compound; system; functional; remark; quadrupole coupling C_Q of ¹⁷O [MHz]
InGaZnO4 (amorphous, low density, 5.53 g/cm³); O atom (bonded to 1 In and 3 Zn at 1.95 to 2.18 Å), defect-free, quenched sample 1; LAK on r2SCAN geometries; "such values missed their lab check; a learned potential made the glass"; 2.27